| Formula | Symmetry | Functional | Result |
|---|---|---|---|
| Na3PaTi2Te6 | C2/m | r2SCAN+rVV10 | Fermi-level density of states 0.11 per eV per atom |
| Cs3KMo2S8 | P-3m1 | r2SCAN+rVV10 | energy above hull (E_hull) 45 meV per atom; cohesive energy (E_coh) 3.97 eV/atom; mass per unit volume 3.18 g/cm³ |
| CoFe2B2 | Immm | r2SCAN | interband imaginary permittivity ε″ at 0.5 eV 45; interband imaginary permittivity ε″ at 0.75 eV 44; interband imaginary permittivity ε″ at 1 eV 34; interband imaginary permittivity ε″ at 1.25 eV 26; interband imaginary permittivity ε″ at 1.5 eV 25; interband imaginary permittivity ε″ at 2 eV 20 |
| Y2SbTe | P4/mmm | r2SCAN+rVV10 | formation energy -1.52 eV/atom |
| SnPtNi | P21/m | r2SCAN | net spin magnetisation including spin-orbit coupling 0.10 μB per formula unit |
| NaCrTi2O6 | C2/c | HSE06 | calculated minimum vertical gap between the valence and conduction bands 4.24 eV |
| Sn4Au5Sb | R-3m | r2SCAN | number of electrons in occupied 5d states per Au atom 9.6; normalized first moment of the occupied Au 5d projected density of states about EF -4.88 eV; number of electrons in occupied 5s states per Sn atom 1.7; normalized first moment of the occupied Sn 5s projected density of states about EF -7.00 eV; number of electrons in occupied 5p states per Sn atom 2.5; normalized first moment of the occupied Sn 5p projected density of states about EF -3.46 eV |
| Al3PtHf3Ge2 | P-62m | r2SCAN | real part of the relative permittivity at 633 nm 7.0; imaginary part of the dielectric function at 633 nm 24 |
| ZnNi2Sc2 | P4/mbm | r2SCAN | reflectivity for light of wavelength 450 nm 55 %; reflectivity for light of wavelength 550 nm 58 %; reflectivity for light of wavelength 633 nm 63 %; reflectivity for light of wavelength 650 nm 64 % |
| TaCuAl | Amm2 | r2SCAN | average Ta Bader charge 0.49 e; average Cu Bader charge -1.20 e; average Al Bader charge 0.79 e |
| CaIn2Te4 | I422 | r2SCAN+rVV10 | formation energy -0.79 eV/atom |
| C11H21AuCl4N2 | Cmc21 | r2SCAN+rVV10 shifted to the HSE06 gap | refractive index in the long-wavelength limit 1.77; clamped-ion dielectric permittivity ε(∞) 3.12; optical constant n at 589 nm 1.84; birefringence Δn at long wavelengths 0.120; birefringence at 589 nm 0.208; threshold energy for direct absorption of 1 per micrometer 2.64 eV |
| CoMnVSi | F-43m | r2SCAN | calculated band gap Eg 0.00 eV |
| Rh5V4Mg | P4/mmm | r2SCAN + spin-orbit coupling | magnetic anisotropy energy density 0.26 MJ/m³; magnetocrystalline anisotropy energy 0.057 meV per magnetic atom |
| La6Fr2N2Te7 | C2/m | r2SCAN+rVV10 | formation energy -1.80 eV/atom |
| Ba2Sb4SiS10 | P42/mbc | r2SCAN+rVV10 | number of electrons in occupied 5p states per Ba atom 6.0; barium 5p band centre (filled states only, valence band top at zero) -12.27 eV; number of electrons in occupied 5s states per Sb atom 1.8; antimony 5s band centre (filled states only, valence band top at zero) -8.19 eV; number of electrons in occupied 5p states per Sb atom 2.4; number of electrons in occupied 3p states per Si atom 2.2 |
| C14H14N4 | P-1 | r2SCAN+rVV10 | electron density-of-states effective mass 7.2 m0; conduction band effective density of states Nc at 300 K 4.9e+20 cm^-3; energy offset of the second conduction band from the first 0.02 eV; hole effective mass mh* 8.9 m0; m*_DOS,h 9.4 m0; VB effective density of states at 300 K 7.3e+20 cm^-3 |
| CoMn2Cr | Fm-3m | r2SCAN | ratio of absorption cross-section to particle volume for a small sphere suspended in water at wavelengths of 400 to 700 nm 8.4 μm²/μm³; ratio of absorption cross-section to particle volume for a small sphere suspended in water at wavelengths of 700 to 1350 nm 3.7 μm²/μm³ |
| CoNb2O6 | P42/mnm | r2SCAN+U | principal component of the electric field gradient at the cobalt site -9.03 ×10²¹ V/m²; quadrupole asymmetry parameter for cobalt 0.23; magnitude of the Co quadrupole coupling constant 91.7 MHz; highest nuclear quadrupole resonance frequency of cobalt 19.5 MHz; principal component of the electric field gradient at the niobium site 2.60 ×10²¹ V/m²; quadrupole asymmetry parameter for niobium 0.62 |
| Pu4CaO12 | C2/m | r2SCAN+U | O spin moment magnitude (with SOC) 0.11 μB; net spin magnetisation including spin-orbit coupling 9.48 μB per formula unit |
| Sc5TeSe5 | C2/m | r2SCAN | ratio of absorption cross-section to particle volume for a small sphere suspended in water at wavelengths of 400 to 700 nm 7.8 μm²/μm³; ratio of absorption cross-section to particle volume for a small sphere suspended in water at wavelengths of 700 to 1350 nm 23 μm²/μm³ |
| columbite-type manganese tantalate | - | r2SCAN+U shifted to the HSE06 gap | refractive index for 589 nm light polarised parallel to the a-axis 2.30; b-axis refractive index at 589 nm 2.23; real part of the refractive index for E ∥ c at 589 nm 2.26 |
| magnesium fluoride (MgF2) | I41/amd | r2SCAN shifted to the HSE06 gap | threshold energy for direct absorption of 1 per micrometer 9.79 eV; calculated optical absorption onset relative to Eg 0.33 eV; threshold energy for direct absorption of 10 per micrometer 10.12 eV; direct-transition absorption coefficient α(589 nm) 0.00 per μm; ideal solar cell efficiency for a 0.5 μm thick absorber with direct absorption only 0.0 % |
| CuPO4 | I-4 | r2SCAN shifted to the HSE06 gap | refractive index in the long-wavelength limit 2.41; clamped-ion dielectric permittivity ε(∞) 5.82; optical constant n at 589 nm 3.31; birefringence Δn at long wavelengths 0.487; birefringence at 589 nm 0.525; threshold energy for direct absorption of 1 per micrometer 2.27 eV |